Ga2S4Zn in P-42m, no. 111, gallium interstitial (Ga(i)); HSE06; transition level ε(+3/+1) measured from the VBM 2.03 eV; transition level ε(+3/+1) measured down from the CBM 1.15 eV; transition level ε(+1/0) measured from the VBM 2.88 eV; transition level ε(+1/0) measured down from the CBM 0.29 eV; transition level ε(0/-1) measured from the VBM 3.07 eV; transition level ε(0/-1) measured down from the CBM 0.11 eV